DFT results

With PBEsol, we obtain for K$_2$H$_2$IBr$_3$ (P3m1, trigonal) an orientationally averaged effective hole mass (harmonic average) of 2.635 m0, a Γ-point frequency of the computational cell's topmost phonon branch of 1468 cm-1 and a mixing enthalpy with respect to P63/mmc KHBr$_2$ and P63/mmc KHI$_2$ of 1.991 meV/atom.